DFT results

Q: What does r²SCAN give for an O atom (bonded to 2 In and 1 Ga; 2.57 Å from the defect) at an O vacancy holding one H (charge +1; as H on metal; the missing O was bonded to 3 In and 1 Zn; nearest metals In at 2.0 Å, In at 2.2 Å, Zn at 2.3 Å, In at 2.4 Å and Zn at 3.2 Å) in amorphous phase of In-Ga-Zn-O with 4:1:1 cation stoichiometry (remark: not checked against measurements; a learned potential made the glass; without the cell's charged background, about 0.2 eV higher per unit of positive charge; with the core hole its sign may differ)?
A: The initial-state O 1s core-level shift (CLS) from the mean O binding energy in the defect-free film is 0.32 eV and the O 1s binding energy shift without final-state effects, relative to the same atom in the absence of the defect is 0.34 eV.